Relaxed structures from a DFT study of Zr on W's site at the ⟨100⟩ edge dislocation in W (Im-3m)

They can include metastable forms and reference structures, such as a clean host or a free molecule. Learned potentials proposed many of the starting structures, and made any amorphous part.

The defect in the dipole's cell (W587Zr), relaxed in PBEsol with the first 384 atoms held:
588
Lattice="33.445 0 0 0.0809 31.2054 2.2307 0 0 8.9226" pbc="T T T"
W 2.45 0.112 2.232
W 15.821 0.064 2.232
W 5.795 0.27 2.232
W 12.425 0.322 2.232
W 9.115 0.389 2.233
W 30.802 2.045 2.232
W 17.658 2.068 2.232
W 0.664 2.185 2.232
W 3.999 2.333 2.232
W 14.274 2.309 2.232
W 7.396 2.539 2.232
W 10.779 2.627 2.232
W 22.636 4.068 2.231
W 25.859 4.076 2.231
W 19.402 4.161 2.232
W 29.096 4.163 2.231
W 16.137 4.323 2.232
W 32.348 4.284 2.231
W 2.171 4.414 2.232
W 12.809 4.541 2.233
W 5.481 4.56 2.232
W 8.957 4.834 2.232
W 21.084 6.326 2.231
W 24.266 6.288 2.231
W 27.449 6.329 2.231
W 17.896 6.437 2.232
W 30.641 6.422 2.231
W 0.392 6.541 2.232
W 14.69 6.59 2.232
W 3.595 6.667 2.232
W 11.393 6.681 2.233
W 6.807 6.814 2.232
W 22.718 8.534 2.231
W 25.854 8.534 2.232
W 19.59 8.608 2.232
W 28.993 8.598 2.231
W 16.487 8.743 2.232
W 32.126 8.707 2.232
W 1.792 8.837 2.232
W 13.454 8.913 2.232
W 4.85 8.987 2.232
W 7.802 9.185 2.233
W 10.563 9.183 2.232
W 21.205 10.814 2.231
W 24.3 10.77 2.231
W 27.401 10.803 2.231
W 18.135 10.932 2.232
W 30.495 10.9 2.231
W 0.12 11.032 2.232
W 15.109 11.109 2.232
W 3.159 11.185 2.232
W 12.132 11.34 2.232
W 6.156 11.366 2.233
W 9.147 11.52 2.232
W 22.769 13.034 2.231
W 25.846 13.027 2.231
W 19.71 13.134 2.232
W 28.918 13.105 2.231
W 31.969 13.237 2.232
W 16.683 13.304 2.232
W 1.557 13.392 2.232
W 13.679 13.516 2.232
W 4.576 13.559 2.232
W 7.603 13.698 2.233
W 10.657 13.694 2.232
W 33.437 15.603 2.232
W 15.21 15.702 2.232
W 3.022 15.76 2.233
W 6.063 15.893 2.233
W 9.124 15.944 2.233
W 12.184 15.875 2.233
W 1.46 17.969 2.232
W 4.512 18.101 2.233
W 13.72 18.072 2.232
W 7.584 18.179 2.233
W 10.661 18.172 2.233
W 2.935 20.306 2.233
W 6.028 20.403 2.233
W 9.13 20.437 2.233
W 12.224 20.392 2.233
W 4.436 22.608 2.233
W 7.576 22.673 2.232
W 10.712 22.672 2.233
W 2.789 24.784 2.233
W 5.981 24.877 2.233
W 9.164 24.918 2.233
W 12.345 24.88 2.233
W 4.334 27.044 2.233
W 7.571 27.131 2.233
W 10.794 27.138 2.233
W 2.628 29.161 2.232
W 5.926 29.295 2.233
W 12.462 29.318 2.232
W 9.198 29.371 2.233
W 0.782 0.036 4.463
W 4.119 0.189 4.463
W 14.101 0.205 4.463
W 7.46 0.346 4.463
W 10.766 0.388 4.463
W 32.454 2.115 4.462
W 15.971 2.182 4.463
W 2.324 2.257 4.463
W 5.684 2.424 4.463
W 12.457 2.529 4.462
W 9.075 2.605 4.463
W 21.022 4.102 4.462
W 24.245 4.059 4.462
W 27.475 4.113 4.462
W 17.77 4.238 4.462
W 30.719 4.221 4.462
W 0.532 4.348 4.462
W 14.488 4.428 4.463
W 3.808 4.481 4.462
W 7.179 4.674 4.463
W 10.594 4.912 4.462
W 22.674 6.297 4.462
W 25.855 6.3 4.462
W 19.489 6.374 4.462
W 29.042 6.37 4.462
W 16.29 6.512 4.463
W 32.237 6.48 4.462
W 1.988 6.603 4.462
W 5.187 6.731 4.463
W 13.061 6.655 4.463
W 8.479 6.904 4.462
W 24.284 8.525 4.462
W 21.151 8.563 4.462
W 27.423 8.559 4.462
W 30.56 8.65 4.462
W 18.032 8.67 4.462
W 0.24 8.77 4.463
W 14.951 8.826 4.463
W 3.329 8.908 4.463
W 11.968 9.009 4.462
W 6.335 9.067 4.464
W 9.197 9.36 4.463
W 22.75 10.782 4.462
W 25.85 10.777 4.462
W 28.95 10.845 4.462
W 19.666 10.865 4.462
W 16.614 11.014 4.463
W 32.033 10.962 4.462
W 1.644 11.107 4.463
W 13.614 11.212 4.463
W 4.661 11.273 4.463
W 7.637 11.475 4.463
W 10.658 11.481 4.463
W 24.307 13.019 4.462
W 21.236 13.073 4.462
W 27.384 13.057 4.462
W 18.192 13.211 4.462
W 30.446 13.166 4.462
W 0.043 13.313 4.463
W 15.179 13.408 4.463
W 3.068 13.475 4.463
W 6.085 13.639 4.463
W 12.176 13.619 4.463
W 9.13 13.722 4.463
W 31.923 15.524 4.463
W 16.715 15.603 4.463
W 1.507 15.683 4.463
W 4.54 15.831 4.463
W 13.7 15.797 4.463
W 7.59 15.933 4.464
W 10.656 15.926 4.463
W 33.387 17.894 4.463
W 2.984 18.04 4.463
W 15.238 17.995 4.463
W 12.194 18.133 4.463
W 6.046 18.15 4.464
W 9.123 18.187 4.464
W 1.396 20.244 4.463
W 13.764 20.341 4.463
W 4.48 20.361 4.463
W 7.579 20.429 4.463
W 10.68 20.424 4.464
W 2.869 22.557 4.463
W 6.007 22.647 4.463
W 12.279 22.643 4.463
W 9.146 22.681 4.463
W 4.387 24.836 4.464
W 7.574 24.906 4.463
W 10.756 24.91 4.463
W 2.711 26.986 4.463
W 5.955 27.093 4.463
W 9.185 27.148 4.463
W 12.408 27.104 4.463
W 0.975 29.091 4.463
W 4.28 29.231 4.463
W 14.113 29.237 4.463
W 7.566 29.345 4.463
W 10.829 29.363 4.463
W 2.45 0.112 6.693
W 15.821 0.064 6.694
W 5.795 0.27 6.694
W 12.425 0.322 6.694
W 9.115 0.389 6.694
W 30.802 2.045 6.693
W 17.658 2.068 6.693
W 0.664 2.185 6.693
W 3.999 2.333 6.693
W 14.274 2.309 6.694
W 7.396 2.539 6.694
W 10.779 2.627 6.694
W 22.636 4.068 6.693
W 25.859 4.076 6.693
W 19.402 4.161 6.693
W 29.096 4.163 6.693
W 16.137 4.323 6.693
W 32.348 4.284 6.693
W 2.171 4.414 6.693
W 12.809 4.541 6.694
W 5.481 4.56 6.694
W 8.957 4.834 6.694
W 21.084 6.326 6.693
W 24.266 6.288 6.693
W 27.449 6.329 6.693
W 17.896 6.437 6.693
W 30.641 6.422 6.693
W 0.392 6.541 6.693
W 14.69 6.59 6.693
W 3.595 6.667 6.693
W 11.393 6.681 6.694
W 6.807 6.814 6.693
W 22.718 8.534 6.693
W 25.854 8.534 6.693
W 19.59 8.608 6.693
W 28.993 8.598 6.693
W 16.487 8.743 6.693
W 32.126 8.707 6.693
W 1.792 8.837 6.693
W 13.454 8.913 6.693
W 4.85 8.987 6.694
W 7.802 9.185 6.694
W 10.563 9.183 6.694
W 21.205 10.814 6.693
W 24.3 10.77 6.692
W 27.401 10.803 6.693
W 18.135 10.932 6.693
W 30.495 10.9 6.693
W 0.12 11.032 6.693
W 15.109 11.109 6.693
W 3.159 11.185 6.693
W 12.132 11.34 6.693
W 6.156 11.366 6.694
W 9.147 11.52 6.694
W 22.769 13.034 6.693
W 25.846 13.027 6.693
W 19.71 13.134 6.693
W 28.918 13.105 6.693
W 31.969 13.237 6.693
W 16.683 13.304 6.693
W 1.557 13.392 6.693
W 13.679 13.516 6.694
W 4.576 13.559 6.694
W 7.603 13.698 6.694
W 10.657 13.694 6.694
W 33.437 15.603 6.694
W 15.21 15.702 6.693
W 3.022 15.76 6.694
W 6.063 15.893 6.694
W 9.124 15.944 6.694
W 12.184 15.875 6.694
W 1.46 17.969 6.694
W 4.512 18.101 6.694
W 13.72 18.072 6.694
W 7.584 18.179 6.694
W 10.661 18.172 6.694
W 2.935 20.306 6.694
W 6.028 20.403 6.694
W 9.13 20.437 6.694
W 12.224 20.392 6.694
W 4.436 22.608 6.694
W 7.576 22.673 6.694
W 10.712 22.672 6.694
W 2.789 24.784 6.694
W 5.981 24.877 6.694
W 9.164 24.918 6.694
W 12.345 24.88 6.694
W 4.334 27.044 6.694
W 7.571 27.131 6.694
W 10.794 27.138 6.694
W 2.628 29.161 6.694
W 5.926 29.295 6.694
W 12.462 29.318 6.694
W 9.198 29.371 6.694
W 0.782 0.036 8.924
W 4.119 0.189 8.924
W 14.101 0.205 8.925
W 7.46 0.346 8.925
W 10.766 0.388 8.925
W 32.454 2.115 8.924
W 15.971 2.182 8.924
W 2.324 2.257 8.924
W 5.684 2.424 8.925
W 12.457 2.529 8.924
W 9.075 2.605 8.925
W 21.022 4.102 8.924
W 24.245 4.059 8.924
W 27.475 4.113 8.924
W 17.77 4.238 8.924
W 30.719 4.221 8.924
W 0.532 4.348 8.924
W 14.488 4.428 8.925
W 3.808 4.481 8.924
W 7.179 4.674 8.924
W 10.594 4.912 8.924
W 22.674 6.297 8.924
W 25.855 6.3 8.924
W 19.489 6.374 8.924
W 29.042 6.37 8.923
W 16.29 6.512 8.924
W 32.237 6.48 8.924
W 1.988 6.603 8.924
W 5.187 6.731 8.925
W 13.061 6.655 8.925
W 8.479 6.904 8.924
W 24.284 8.525 8.924
W 21.151 8.563 8.924
W 27.423 8.559 8.924
W 30.56 8.65 8.924
W 18.032 8.67 8.924
W 0.24 8.77 8.924
W 14.951 8.826 8.924
W 3.329 8.908 8.924
W 11.968 9.009 8.924
W 6.335 9.067 8.925
W 9.196 9.36 8.925
W 22.75 10.782 8.924
W 25.85 10.777 8.924
W 28.95 10.845 8.924
W 19.666 10.865 8.924
W 16.614 11.014 8.925
W 32.033 10.962 8.924
W 1.644 11.107 8.925
W 13.614 11.212 8.924
W 4.661 11.273 8.925
W 7.637 11.475 8.925
W 10.658 11.481 8.925
W 24.307 13.019 8.924
W 21.236 13.073 8.924
W 27.384 13.057 8.924
W 18.192 13.211 8.924
W 30.446 13.166 8.924
W 0.043 13.313 8.925
W 15.179 13.408 8.924
W 3.068 13.475 8.924
W 6.085 13.639 8.925
W 12.176 13.619 8.925
W 9.13 13.722 8.925
W 31.923 15.524 8.924
W 16.715 15.603 8.924
W 1.507 15.683 8.924
W 4.54 15.831 8.924
W 13.7 15.797 8.924
W 7.59 15.933 8.924
W 10.656 15.926 8.924
W 33.387 17.894 8.923
W 2.984 18.04 8.924
W 15.238 17.995 8.924
W 12.194 18.133 8.924
W 6.046 18.15 8.924
W 9.123 18.187 8.924
W 1.396 20.244 8.924
W 13.764 20.341 8.924
W 4.48 20.361 8.924
W 7.579 20.429 8.924
W 10.68 20.424 8.924
W 2.869 22.557 8.924
W 6.007 22.647 8.924
W 12.279 22.643 8.924
W 9.146 22.681 8.924
W 4.387 24.836 8.924
W 7.574 24.906 8.924
W 10.756 24.91 8.924
W 2.711 26.986 8.924
W 5.955 27.093 8.924
W 9.185 27.148 8.924
W 12.408 27.104 8.924
W 0.975 29.091 8.924
W 4.28 29.231 8.924
W 14.113 29.237 8.924
W 7.566 29.345 8.924
W 10.829 29.363 8.924
W 24.235 1.844 2.231
W 20.965 1.902 2.232
W 27.505 1.909 2.231
W 21.244 15.326 2.233
W 24.307 15.256 2.231
W 27.371 15.308 2.232
W 30.41 15.445 2.232
W 18.219 15.504 2.232
W 22.773 17.502 2.232
W 25.833 17.495 2.234
W 28.859 17.643 2.232
W 19.751 17.688 2.233
W 31.874 17.815 2.232
W 16.748 17.903 2.232
W 24.292 19.658 2.246
W 27.282 19.83 2.235
W 21.305 19.859 2.232
W 30.274 20.021 2.232
W 18.325 20.096 2.232
W 33.31 20.176 2.231
W 15.296 20.276 2.232
W 22.893 22.015 2.222
W 25.647 22.015 2.235
W 28.582 22.22 2.229
W 19.992 22.287 2.23
W 31.636 22.372 2.232
W 1.303 22.5 2.232
W 16.949 22.464 2.231
W 13.842 22.599 2.232
W 29.833 24.542 2.228
W 18.749 24.617 2.23
W 33.036 24.668 2.233
W 15.539 24.771 2.232
W 24.3 26.397 2.241
W 27.932 26.643 2.236
W 20.663 26.664 2.243
W 31.25 26.793 2.231
W 1.079 26.924 2.232
W 17.31 26.883 2.231
W 14.032 27.045 2.232
W 22.617 28.651 2.247
W 25.993 28.658 2.235
W 19.171 28.904 2.232
W 29.416 28.868 2.231
W 32.76 29.021 2.231
W 15.776 29.137 2.232
W 24.309 30.834 2.229
W 20.991 30.919 2.232
W 27.624 30.925 2.229
W 17.605 31.145 2.232
W 30.973 31.092 2.232
W 26.621 24.402 2.265
W 22.004 24.463 2.264
W 22.602 1.858 4.463
W 25.867 1.862 4.463
W 19.312 1.98 4.461
W 29.149 1.973 4.462
W 22.773 15.276 4.462
W 25.842 15.267 4.462
W 19.729 15.408 4.462
W 28.892 15.372 4.462
W 24.302 17.471 4.462
W 21.255 17.583 4.462
W 27.349 17.56 4.462
W 30.365 17.73 4.462
W 18.251 17.798 4.462
W 22.778 19.718 4.462
W 25.801 19.721 4.462
W 28.776 19.93 4.462
W 19.82 19.989 4.462
W 31.787 20.102 4.462
W 16.817 20.193 4.462
W 24.245 21.84 4.462
W 27.099 22.128 4.462
W 21.474 22.178 4.462
W 30.099 22.301 4.463
W 18.484 22.375 4.462
W 33.187 22.439 4.463
W 15.401 22.538 4.463
W 24.903 24.326 4.464
W 20.363 24.527 4.462
W 28.22 24.474 4.462
W 31.429 24.605 4.463
W 1.188 24.728 4.463
W 17.148 24.695 4.462
W 13.944 24.834 4.463
W 22.66 26.404 4.462
W 26.2 26.548 4.463
W 29.603 26.724 4.463
W 18.974 26.781 4.462
W 32.891 26.86 4.463
W 15.669 26.969 4.463
W 24.316 28.627 4.462
W 20.936 28.737 4.462
W 27.726 28.779 4.462
W 31.096 28.948 4.462
W 17.467 29.025 4.462
W 22.654 30.86 4.462
W 25.965 30.862 4.462
W 19.315 31.02 4.462
W 29.303 31.013 4.463
W 32.643 31.168 4.463
W 24.236 1.844 6.693
W 20.965 1.904 6.693
W 27.505 1.909 6.693
W 21.244 15.326 6.692
W 24.307 15.256 6.693
W 27.371 15.308 6.692
W 30.41 15.445 6.693
W 18.219 15.503 6.694
W 22.773 17.502 6.692
W 25.833 17.495 6.69
W 28.859 17.643 6.692
W 19.751 17.688 6.691
W 31.874 17.815 6.693
W 16.748 17.903 6.694
W 24.292 19.658 6.678
W 27.282 19.83 6.689
W 21.305 19.859 6.693
W 30.274 20.021 6.693
W 18.325 20.096 6.693
W 33.31 20.176 6.694
W 15.296 20.276 6.694
W 22.893 22.015 6.702
W 25.647 22.015 6.688
W 28.582 22.22 6.695
W 19.992 22.287 6.695
W 31.637 22.372 6.694
W 1.303 22.5 6.693
W 16.949 22.464 6.694
W 13.842 22.599 6.694
W 26.622 24.402 6.66
W 22.003 24.463 6.659
W 29.834 24.542 6.698
W 18.749 24.617 6.695
W 33.036 24.668 6.692
W 15.539 24.771 6.694
W 24.299 26.397 6.683
W 27.933 26.643 6.688
W 20.662 26.664 6.681
W 31.25 26.793 6.694
W 1.08 26.924 6.693
W 17.31 26.883 6.694
W 14.032 27.046 6.694
W 22.618 28.65 6.677
W 25.994 28.658 6.689
W 19.171 28.905 6.693
W 29.416 28.868 6.694
W 32.76 29.021 6.694
W 15.776 29.137 6.694
W 24.309 30.834 6.694
W 20.991 30.92 6.693
W 27.624 30.925 6.696
W 17.604 31.145 6.693
W 30.973 31.092 6.693
W 22.602 1.857 8.922
W 25.867 1.862 8.923
W 19.312 1.98 8.925
W 29.149 1.973 8.924
W 22.773 15.272 8.923
W 25.843 15.264 8.923
W 19.728 15.406 8.923
W 28.894 15.37 8.923
W 24.302 17.465 8.923
W 21.251 17.572 8.923
W 27.353 17.552 8.923
W 30.365 17.731 8.924
W 18.251 17.798 8.924
W 22.771 19.692 8.923
W 25.817 19.682 8.923
W 28.772 19.934 8.923
W 19.823 19.992 8.923
W 31.786 20.102 8.924
W 16.819 20.194 8.924
W 24.266 21.698 8.923
W 27.088 22.135 8.923
W 21.496 22.19 8.924
W 30.098 22.3 8.924
W 18.493 22.378 8.924
W 33.187 22.439 8.924
W 15.403 22.539 8.924
Zr 24.534 24.265 8.923
W 20.39 24.534 8.924
W 28.206 24.48 8.924
W 31.43 24.605 8.924
W 1.189 24.728 8.924
W 17.153 24.697 8.924
W 13.944 24.834 8.924
W 22.484 26.507 8.924
W 26.207 26.526 8.923
W 29.607 26.722 8.924
W 18.982 26.78 8.923
W 32.892 26.859 8.924
W 15.669 26.969 8.924
W 24.306 28.608 8.923
W 20.92 28.751 8.923
W 27.706 28.756 8.923
W 31.093 28.948 8.924
W 17.469 29.025 8.924
W 22.655 30.852 8.923
W 25.961 30.855 8.924
W 19.309 31.026 8.924
W 29.299 31.011 8.924
W 32.643 31.169 8.924
